First-principles data

wurtzite-kesterite Ag<sub>2</sub>ZnSiS<sub>4</sub>, arsenic-for-sulfur substitution (site 2 of 4), sublattice concentration 1/16 by OFR2 (remark: doubtful: it includes the strain energy of another functional's geometry) → ΔE<sub>sub</sub> 1.9 eV